[HSE06 hybrid DFT] 4H-SiC [P63mc], Cl on C's site next to a vacancy of C, 4H polytype, charge +2, spin 1/2, on the quasi-cubic site of C and the quasi-cubic site of C, about C1 symmetry, nucleus: C with 4 Si at 1.88 to 2.01 Å, 4.62 Å from the atom with the most spin: A(¹³C) principal value (smallest in magnitude) = 37.3 MHz, intermediate-magnitude principal value of the ¹³C hyperfine tensor = 37.5 MHz, principal ¹³C hyperfine coupling constant of largest magnitude = 53.2 MHz, part of the ¹³C hyperfine constant a_iso due to core-electron spin polarization = -5.19 MHz
[r2SCAN+rVV10] Si(111), with one F on each top Si atom, etch step (*Si)3SiF + F(g) → (*Si)2SiF2 + *Si• (F• breaking the Si-Si back bond), 1.15 nm² cell (remark: its electronic state is in doubt): r(Si–F) for the newly formed bond, product = 1.60 angstrom
[LAK ΔSCF on r2SCAN geometries] amorphous InGaZnO4 (cooled at 270 K/ps), In atom (with a share of the trapped electrons; neighbours O at 2.20, 2.23 and 2.25 Å; nearest metal Zn at 2.69 Å; 4.03 Å from the defect) at interstitial H (charge -1; as a hydroxyl; nearest metals Zn at 2.5 Å, Ga at 2.8 Å, In at 2.9 Å, Zn at 3.0 Å and Ga at 3.1 Å) (remark: not checked against measurements; a learned potential made the glass; metals trap two of the electrons, and in HSE06 such forms are almost never as stable as charge +1; includes a lasting rearrangement of the glass; without the cell's charged background, about 0.2 eV higher per unit of positive charge): E_B(In 3d) − ⟨E_B(In 3d, defect-free film)⟩ = -0.25 eV
[DD-PBE0 on HSE06 geometries] MgO, carbon substituting for oxygen, charge 0, spin 1, about D3d symmetry, nucleus: Mg with 5 O at 2.04 to 2.14 Å and 1 C at 2.18 Å, 2.18 Å from the atom with the most spin, mean of 6 alike: e²qQ/h for ²⁵Mg = -4.63 MHz, spin-up minus spin-down electron count in the atom's Voronoi cell = 0.044 electrons
[rev-vdW-DF2] reaction Rh(CH2CHCHCH2)Cp(g) + 19 O3(g) → Rh(s) + 9 CO2(g) + 9/2 H2(g) + 19 O2(g) + H2O(g) (remark: this method missed its lab check, putting depositions too far uphill): ΔE_elec of reaction = -64.07 eV, Gibbs free energy of reaction at 200 °C and 1 bar partial pressure of each gas = -73.27 eV, Gibbs free energy of reaction at 300 °C and 1 bar partial pressure of each gas = -75.11 eV, Gibbs free energy of reaction at 400 °C and 1 bar partial pressure of each gas = -76.92 eV
[r2SCAN+rVV10] GaEt3 adsorbed on Ru(0001), with a quarter layer of O in hcp hollows (2×2), coverage 0.99 per nm², intact (remark: not checked against measurements; at best metastable, as a reacted form is lower in r2SCAN+rVV10): adsorption energy, negative when adsorption is favourable = -2.08 eV
[harmonic transition-state theory on RPBE//rev-vdW-DF2] bimolecular surface reaction of MoO2Br2 and Si(CH3)3 adsorbates to MoO2Br and SiBr(CH3)3 adsorbates on the (110) face of molybdenum (remark: the saddle is only one stage's, and another may be higher; DFT didn't follow the whole path): lg(k_f/s⁻¹) at 200 °C, site-normalised, unit coverages = -3.9, lg(k_f/s⁻¹) at 300 °C, site-normalised, unit coverages = -0.7, lg(k_f/s⁻¹) at 400 °C, site-normalised, unit coverages = 1.5, log10 of the reverse reaction rate per site in s⁻¹ at unit coverages and 300 °C = 6.0
[r2SCAN+rVV10] Ba-substituted perovskite SrTiO3 (1 Ba on Sr sites per 4 formula units), (001) film at 0% biaxial strain, space group Pm (remark: not checked against measurements; for one orientation of the dopants): effective co-ordination number of strontium = 11.9, maximum strontium offset with respect to its site in the ideal structure = 0.08 angstrom, mean titanium–ligand distance = 1.952 angstrom, smallest nearest-neighbor distance around Ti = 1.891 angstrom, effective co-ordination number of titanium = 5.8, maximum titanium offset with respect to its site in the ideal structure = 0.11 angstrom
[r2SCAN meta-GGA] O interstitial in amorphous In-Zn-O (In:Zn = 1:1), at a site where it rests at charge 0 as a peroxide ion, with O bonded to Zn at 1.96 Å, In at 2.13 Å, and O bonded to Zn at 1.92 Å, In at 2.35 Å (remark: a learned potential made the glass; not checked against measurements, and a related check on crystals missed; a single hole may be bound too weakly; one site in one model; a lower form of another sort isn't counted): effective correlation energy U = -0.31 eV
[r2SCAN meta-GGA] wurtzite Al0.75Sc0.25N containing 8.33 at.% gallium relative to total cations, (0001) film at -2% biaxial strain, one quasi-random Al32Sc12Ga4N48 cell, single domain (remark: the same calculation in r2SCAN+rVV10 missed its lab check): d33,f along the film normal = 4.82 pm/V
[r2SCAN with a full core hole] amorphous In-Ga-Zn oxide (In:Ga:Zn = 1:1:4), O atom (neighbours Zn at 1.89 Å (which has 4 O), Zn at 1.99 Å (4 O), Zn at 2.03 Å (4 O), Zn at 2.08 Å (4 O)), defect-free, quenched sample 4, 1 eV broadening, energy scale calibrated to ZnO's measured peak (remark: not checked against measurements; a learned potential made the glass): peak absorption cross section at the oxygen K edge (1st peak out of 2) = 1.11 Mb, O K-edge absorption cross section at the 2nd of 2 peaks = 0.54 Mb
[r2SCAN meta-GGA] In-Ga-Zn oxide (amorphous, 1:3:6 metal atomic ratio), O atom (bonded to 3 Ga and 1 Zn at 1.83 to 2.11 Å), defect-free, quenched sample 2 (remark: such values missed their lab check; a learned potential made the glass): ¹⁷O C_Q = 2.76 MHz, asymmetry parameter η of the electric field gradient tensor = 0.52
[r2SCAN+rVV10//rev-vdW-DF2] the reaction SiCl3I* → SiCl3* + I* on Si-terminated tetragonal MoSi2(112) (remark: not checked against measurements): ΔE_r (each adsorbed species calculated separately) = -1.70 eV
[r2SCAN+rVV10 on rescaled rev-vdW-DF2 geometries] Ge in place of one Si atom 0.4 Å below the Si-terminated TaSi2(10-12) surface (remark: the same calculation in rev-vdW-DF2 missed its lab check on pure metals): substitution energy of Ge for Si relative to bulk Ge and bulk Si = -0.16 eV, energy of segregation from the corresponding site 4.2 Å deep to this site (negative if favorable) = -0.62 eV
[r2SCAN+rVV10] Si2N2O on Si(001), Si dangling bond (backed by three Si, a centre of the Pb family) near the interface, 0.8 Å into the Si from interface 1, total charge 0, reaction: Si• + NH3 → Si-NH2 + H (remark: one path at one site in one model; the released atom ends up bonded, not free; the bonds that change differ from those named; not checked against measurements): apparent activation energy relative to the separated neutral dangling bond and gas-phase NH3 = 1.06 eV
[rev-vdW-DF2] tin substituting for selenium in a free-standing black-phosphorus-like puckered SnSe monolayer (remark: one charge is never the lowest in HSE06 (negative U); an unsure charge correction; such values missed their lab check): (+2/+1) double donor level above the valence band = 0.07 eV, (+2/+1) double donor level below the conduction band = 0.94 eV, defect level ε(+2/+1) with respect to the vacuum level = -4.46 eV
[HSE06 (partly with r2SCAN force constants) + T-matrix and Boltzmann transport] C [Fd-3m], Rh on C's site, charge +1, no free-carrier scattering, 1e20 defects/cm³ (remark: the same calculation in r2SCAN missed its lab check on dopants that give free carriers; from a small supercell, whose images affect the defect strongly): average mass-only phonon-defect scattering rate at 4 THz = 3.8 ns⁻¹, average mass-only phonon-defect scattering rate at 6 THz = 48 ns⁻¹, average mass-only phonon-defect scattering rate at 8 THz = 730 ns⁻¹, average mass-only phonon-defect scattering rate at 12 THz = 130 ns⁻¹, average mass-only phonon-defect scattering rate at 16 THz = 65 ns⁻¹, average mass-only phonon-defect scattering rate at 24 THz = 75 ns⁻¹
[scalar-relativistic r2SCAN] N + Ga system (two neutral atoms in free space), lowest electronic state found, classical scattering by the repulsive part of the potential, by centre-of-mass energy (remark: not checked against measurements): diffusion cross section at 100 eV = 2.19 Å², diffusion cross section at 300 eV = 1.23 Å², diffusion cross section at 1000 eV = 0.590 Å², diffusion cross section at 3000 eV = 0.258 Å²
[PBEsol ΔSCF on r2SCAN+rVV10 geometries] amorphous Si3N4 with 4.3 NH2 and 4.3 NH per nm², Cl atom (bonded to Si; accepting an H bond from N; Cl-Si 2.08 Å; one of 2 alike) of intact adsorbed SiHCl3, coverage 0.86 per nm² (remark: not checked against measurements; one small patch, and a learned potential made the glass; the surface is metastable, as it has a lower form): Cl 2p3/2 XPS chemical shift referenced to the Cl atom bonded to Si in the free SiHCl3 molecule = -2.66 eV
[r2SCAN meta-GGA] S substituting for Al at the coincidence interface of RuAl(110) with Si-terminated 3C-SiC(111), substituting for Al 1.2 Å from the interface plane, one solute atom per 1.64 nm², matched at 13:20 surface cells, rotated by 16.1°, SiC strained by 0.8% and -1.3% (remark: not checked against measurements; an idealized interface, with no sites tried inside the SiC; the host has moments that may be an artifact): ΔE_seg from a substitutional site in bulk RuAl (negative = attractive) = -0.59 eV
[r2SCAN meta-GGA] Ir [Fm-3m, no. 225], freestanding 0.77-nm-thick (100)-oriented thin film, 4 atomic layers, with 6.7 F atoms/nm² adsorbed in an ordered layer on the top face (remark: this method missed its lab check on elements' work functions): average work function of the top and bottom surfaces = 6.00 eV
[r2SCAN+rVV10//rev-vdW-DF2] ring-opening step cyclo[C(CHCH3)CHCHCHCH]* → CH3CHC(CH)CHCHCH* on the Si-terminated CoSi2(111) surface (remark: the same calculation in rev-vdW-DF2 missed its lab check): activation energy (E_a) relative to the adsorbed reactant state = 0.85 eV, saddle-point energy with respect to the gaseous reactant = -1.21 eV
[r2SCAN+rVV10] freestanding ZrO2 membrane with (011) faces and 8 cation layers, derived from the polar oIII polymorph (Pca2_1), polar axis c, with 3 × (O replaced by 2 F) on each face per 38 Å² cell (remark: not checked against measurements; includes the effect of the field from its faces' net charge): excess energy normalised to surface area, averaged over both sides, taking the crystal and free HF and H2O at 0 K as zero = -0.657 J/m2, relative energy (references: monoclinic P21/c bulk, free HF and free H2O, 0 K) = -159.3 meV per cation
[ωB97M-V/SMD//B3LYP-D4 with no outer waters] [In(C3H2O4)2(H2O)2]⁻(aq), octahedral, singlet, ligand bound by 4 carboxyl O; ligand, in any protonation state: malonate (remark: a structure keeps a stray imaginary mode): IAO charge on In = 1.57 e, mean intrinsic atomic orbital charge per malonate ligand = -1.45 e, IAO charge per coordinated H2O (avg.) = 0.17 e, charge of the most positive hydrogen atom in the intrinsic atomic orbital basis = 0.439 e
[CCSD(T)//ωB97X-D3(BJ)] gas-phase DEA channel Ge(OH)2 + e⁻ → Ge(OH)⁻ + OH (remark: not checked against measurements): 0 K thermochemical limit for the reaction = 3.96 eV
[r2SCAN meta-GGA] monoclinic P21/c Hf0.5Zr0.5O2 with 6.25% cation-site Gd doping and 1.56% of O sites vacant for charge compensation, clamped to the polar phase's (001) plane at +1% biaxial strain, in its own lowest orientation, one quasi-random Hf15Zr15Gd2O63 cell (remark: not checked against measurements): relative energy (polar Pca2_1 film = 0) = -36.4 meV per formula unit
[ωB97M-V//ωB97X-D3(BJ)] gas-phase electron-impact dissociative ionization e + Ru(O2CH)2 → Ru(O2CH)⁺ + O2CH + 2e (remark: not checked against measurements): 0 K thermochemical limit for the reaction = 12.29 eV
[ωB97M-V/SMD//B3LYP-D4 with 12 explicit outer waters] neutral complex [GeF2(OH)2(H2O)2] in water, octahedral, singlet: intrinsic atomic orbital charge summed over the explicit outer waters = 0.15 e
[rev-vdW-DF2//PBE0-D3(BJ)] gas-phase reaction TiF4 → TiF3 + F: reaction enthalpy Δ_rH at T = 298 K = 608.6 kJ mol⁻¹
[transition-state theory on r2SCAN+rVV10] amorphous HfO2 with 6.7 OH/nm², reaction C4H12NOSi* + H2O → C4H13NOSi + OH* at a full inhibitor layer of bis(dimethylamino)dimethylsilane (bound by SiMe2(NMe2)2 + H* → SiC4H12N* + C2H7N; 1.7 per nm²), 1.19 nm² cell, gas at 10 Pa (remark: this method missed its lab check on layers' densities and losses; one patch of a glass that a learned potential made): Arrhenius activation energy at 250 °C, relative to the adsorbed state = 0.47 eV, log10(A / s⁻¹) for the reaction from the adsorbed state at 250 °C = 11.9, lg(k/s⁻¹) for the reaction starting from the adsorbed state, 250 °C = 7.3, k_B T² d ln k_des/dT for the gaseous product at 250 °C = 0.97 eV, log10 of the product desorption prefactor in s⁻¹ (250 °C) = 19.2, log10(k_des/s⁻¹) of the gaseous product at 250 °C = 9.8
[DLPNO-CCSD(T)/CBS//B3LYP-D4 plus ωB97M-V/SMD solvation with no outer waters] aqueous equilibrium [PbF3]⁻ + F⁻ ⇌ [PbF4]²⁻ (remark: the same calculation in ωB97M-V/SMD missed its lab check; the method's mean absolute error on like measurements is 9.5 log units): base-10 logarithm of the binding constant K at 25 °C = 0.8
[r2SCAN-D4//PBE0-D3(BJ)] the gas-phase reaction Al(CH3CH(CH3)O)Cl2 → Al(CH3CH(CH2)O)Cl + HCl (remark: not checked against measurements): reaction enthalpy Δ_rH at T = 298 K = 247.6 kJ mol⁻¹